Computed values

r2SCAN ΔSCF on r2SCAN+rVV10 geometries predicts that a Ta atom (bonded to 5 I) of gaseous tantalum pentaiodide (TaI5) (free molecule) (remark: its lab check passed, but lacked some of these elements; less sure for a transition metal in a compound) has a Ta 4f7/2 CLS relative to Ta coordinated to 5 Cl in an isolated TaCl5 molecule of -1.60 eV, a ΔBE_initial(Ta 4f7/2) vs. Ta bonded to 5 Cl in TaCl5(g) of -0.70 eV and a core-hole screening part of the Ta 4f7/2 CLS relative to Ta coordinated to 5 Cl in an isolated TaCl5 molecule of -0.90 eV.

transition-state theory on optB88-vdW//r2SCAN+rVV10 predicts that the reaction MoCl5 → MoCl4* + Cl* at a full inhibitor layer of acetic acid (bound by AcOH + OH* → C2H3O2* + H2O; 4.5 per nm²) on hydroxylated monoclinic ZrO2 (-111) surface with a bridging OH density of 4.5 nm⁻² (cell footprint 1.33 nm², gas pressure set to 10 Pa) (remark: not checked against measurements; a higher saddle may lie on the way; a surface atom is drawn up, over an unknown barrier; an unconfirmed saddle; other bonds change too; the product can fall back, so it assumes a further step that takes 1 s; with estimated vibrations) has a log10 of the net rate per site in s⁻¹ at 250 °C, ignoring competing reactions of -4.4, a log10 of the net rate per site in s⁻¹ at 400 °C, ignoring competing reactions of -4.3 and a log10 of the net rate per site in s⁻¹ at 550 °C, ignoring competing reactions of -5.8.

ωB97M(2)//PBE0-D3(BJ) predicts that the gas-phase reaction ReCl(CO)5 → ReCl(CO)4 + CO (remark: not checked against measurements) has a bond dissociation enthalpy, ΔH_298 of 129.8 kJ/mol.

RPBE//r2SCAN+rVV10 gives the removal of one surface atom as SCl2(g) on monolayer MoS2, after replacing 5.7 S per nm² by Cl (1.40 nm² cell) (remark: not checked against measurements; a rebuilt layer, which a real surface needn't reach; an upper bound) a removal energy of the most easily removed site found, with surface species providing any ligands of 5.40 eV.

rev-vdW-DF2 gives the band of the bend of GeH bonded to three Ge (2 modes per cell) at the reacting site before the step Ge-H* + SiMe3(NMe2) → Ge-SiMe3* + HNMe2 on (2×1)-reconstructed Ge(100) surface with each dimer atom capped by a single H (1.3 nm² supercell) (remark: not checked against measurements) an IR band intensity per simulation cell (electric field along the surface normal) of 0.3 km/mol.

scalar-relativistic r2SCAN gives the sulfur–rhenium neutral-atom pair in isolation (energetically most favorable electronic state identified) an energy gap between the two lowest electronic configurations found at 1.8 Å of 0.07 eV and an energy gap between the two lowest electronic configurations found at 2 Å of 0.38 eV.

PBE0-D3(BJ)//ωB97X-D3(BJ) gives the gas-phase dissociation TeOF → TeF + O (remark: not checked against measurements) a bond dissociation energy D_0 of 3.85 eV.

transition-state theory on HSE06-D3(BJ)//r2SCAN+rVV10 gives the reaction N-H* + Ru(EtCp)2 → N-Ru(EtCp)* + EtCpH (Ru(EtCp)2 = bis(ethylcyclopentadienyl)ruthenium) at a full inhibitor layer of trichloro(propyl)silane (bound by Si(nPr)Cl3 + H* → SiC3H7Cl2* + HCl; 2.6 per nm²) on amorphous Si3N4 with 4.3 NH2 and 4.3 NH per 100 Å² of surface (cell footprint 1.16 nm², gas pressure set to 10 Pa) (remark: not checked against measurements; a higher saddle may lie on the way; its edge-sharing tetrahedra may be unusually reactive; one patch of a glass that a learned potential made; the slab has a lower form; with estimated vibrations) an Arrhenius activation energy of the surface reaction starting from the adsorbed state at 250 °C of 4.42 eV, a log k (base 10, k in s⁻¹) for the surface reaction from the adsorbed state at 250 °C of -29.7, a log10 kr (reverse reaction, kr in s⁻¹) at 250 °C of 1.2 and a decadic logarithm of the reaction probability per incident molecule at 250 °C of -40.3.

HSE06-D3(BJ)//r2SCAN+rVV10 gives the reaction O-H* + ZnEt2 → O-ZnEt* + C2H6 (first ligand exchange) on OH-terminated amorphous InGaZnO4 (6.9 OH/nm²) (surface cell area 1.16 nm²) (remark: r2SCAN+rVV10 missed its lab check on barriers; one patch of a glass that a learned potential made) an Ea from the adsorbed state of 0.59 eV, an apparent barrier referenced to separated reactants of -0.68 eV, a reverse activation energy from the adsorbed products of 1.19 eV and a maximum uphill energy along the full pathway through desorption, from any state to any later one of 0.59 eV.

harmonic transition-state theory on r2SCAN+rVV10//rev-vdW-DF2 gives the surface reaction SiH2OC(CH3)(CHC(CH3)(O))_ads → acac_ads + SiH2_ads on Rh(111) (acac: acetylacetonate) (remark: the same calculation in rev-vdW-DF2 missed its lab check on barriers; a bond is so stretched that an adsorbate may be little more than its pieces; only an estimate, as no saddle converged; the slab's lower magnetic state isn't used; a reactant or product has no intact minimum) a log10 of the reverse rate coefficient in s⁻¹ per surface site at 300 °C, for unit coverages of the reacting species of 5.7.

DFT (PBEsol) predicts that ZrO2:Ni (Pca2₁, 9.38% cation-site substitution, 4.69% of O sites vacant for charge balance) (stress-free, single Zr29Ni3O61 special quasirandom structure, collective polarization reversal through the Pbcm intermediate with oxygen crossing the cation planes) (remark: not checked against measurements) has an energy barrier for polarization reversal of 138.8 meV per formula unit, a ΔE between final and initial polarization states, E_final − E_initial, with dopants kept on their original sites of 36.8 meV per formula unit and a spontaneous polarization Ps (half the switched charge along c) of 72.3 μC/cm².

PBEsol + Boltzmann transport gives cubic rhodium monosilicide (P213) (remark: the same calculation in r2SCAN missed its lab check) an electron mean free path at 295 K, ρλ/ρph of 11.7 nm and a current-weighted electron mean free path at 295 K of 16.0 nm.